{"formula": "Ti2LaKO6", "sg": "P4/mmm, #123", "xc": "WC", "remark": "doubtful: it includes the strain energy of another functional's geometry", "energy relative to the Amm2 order [meV/atom]": 17.89}